Ge2SbTe4 (P-1), Se atom occupying a Te lattice site (Se_Te) (5-fold site), on 1 of 20 sublattice sites
functional: HSE06
average DOS within approximately ±0.4 eV of the Fermi level: 0.319 states/eV per atom

Ir3Sn7 (Im-3m)
functional: HSE06
average DOS within approximately ±0.4 eV of the Fermi level: 0.130 states/eV per atom